Simulation summary

Task: estimate the r²SCAN result for SiO2 (space group C2221) (remark: signs depend on the cell's orientation).
Answer: piezoelectric matrix element d14 (strain-charge form) -0.3 pC/N, piezoelectric matrix element d25 (strain-charge form) -4.8 pC/N and piezoelectric matrix element d36 (strain-charge form) 1.6 pC/N

Q: What does HSE06+SOC give for holes in the valence band of anti-CdI2-type tantalum hemicarbide?
A: The Seebeck coefficient α for a doping density of 1e+18/cm³ at 600 K is -60 uV/K, the Seebeck coefficient α for a doping density of 1e+19/cm³ at 600 K is -60 uV/K, the Seebeck coefficient α for a doping density of 1e+20/cm³ at 600 K is -61 uV/K and the Seebeck coefficient α for a doping density of 1e+21/cm³ at 600 K is -55 uV/K.

Task: estimate the r²SCAN+U and HSE06 result for Sr₄CoMn₂O₉ (space group P1, no. 1).
Answer: maximum thickness-shear electromechanical coupling coefficient k² 1.2 %, maximum e31,f of a clamped film 0.50 C/m2 and maximum energy harvesting figure of merit 1.5 GPa

Task: estimate the HSE06+SOC result for holes in the valence band of indium(I) tetrafluoroborate (InBF₄) (space group Pmn2₁, no. 31).
Answer: Seebeck coefficient α for a doping density of 1e+18/cm³ at 900 K 844 uV/K, Seebeck coefficient α for a doping density of 1e+19/cm³ at 900 K 646 uV/K, Seebeck coefficient α for a doping density of 1e+20/cm³ at 900 K 447 uV/K and Seebeck coefficient α for a doping density of 1e+21/cm³ at 900 K 248 uV/K

Q: What does r²SCAN+U give for CuMgCoO4 (space group Imma) (at 600 K)?
A: The size of cubic forces relative to harmonic forces in per cent for classical thermal motion is 22, the four-phonon scattering as a percentage of all scattering of heat-carrying phonons is 5 and the percentage of lattice thermal conductivity from wave-like tunnelling is 3.

Q: What does r²SCAN+SOC give for holes in the valence band of Ga₇AlP₈ (space group F-43m, no. 216)?
A: The Seebeck coefficient α for a doping density of 1e+18/cm³ at room temperature is 523 uV/K, the Seebeck coefficient α for a doping density of 1e+19/cm³ at room temperature is 328 uV/K, the Seebeck coefficient α for a doping density of 1e+20/cm³ at room temperature is 159 uV/K and the Seebeck coefficient α for a doping density of 1e+21/cm³ at room temperature is 45 uV/K.

Q: What does HSE06+SOC give for La₃Ga₄Cl (space group I4/mcm, no. 140)?
A: The a-axis electrical conductivity per relaxation time σ/τ of the undoped material at room temperature is 140 ×10¹⁸ per Ω m s, the a-axis electrical conductivity per relaxation time σ/τ of the undoped material at 600 K is 140 ×10¹⁸ per Ω m s, the a-axis electrical conductivity per relaxation time σ/τ of the undoped material at 900 K is 140 ×10¹⁸ per Ω m s, the undoped electrical conductivity over relaxation time along the c axis at room temperature is 190 ×10¹⁸ per Ω m s, the undoped electrical conductivity over relaxation time along the c axis at 600 K is 190 ×10¹⁸ per Ω m s and the undoped electrical conductivity over relaxation time along the c axis at 900 K is 180 ×10¹⁸ per Ω m s.

Task: estimate the r²SCAN+U result for vanadyl molybdate (VMoO₅) (space group Cm, no. 8) (600 K).
Answer: frequency at 50% cumulative lattice thermal conductivity for 100 nm grains 91 cm^-1 and frequency at 90% cumulative lattice thermal conductivity for 100 nm grains 396 cm^-1